Formula; Space group; Theory; Calculated bandgap energy [eV]
cobalt(II) niobate; C2/m; HSE06; 4.16
YLi2AsO; P4/mmm; HSE06; 0.47
RbFeCl3; C2/c; HSE06; 3.62
C6H12N2S2; P21/c; HSE06; 5.18
AuAsTeO6; P-31c; HSE06; 0.73
SnPaLiS4; Imma; HSE06; 1.41
Mo4InSe8; F-43m; HSE06; 0.96
InTlBaAs2; C2/m; HSE06; 0.33
RuCrSb6; C2/m; HSE06; 0.00
Y8GeSe3S4; R-3m; r2SCAN; 0.00
C4H5N2O3P; P21/c; HSE06; 4.21
ZnFe5Ti4; P4/mmm; r2SCAN; 0.00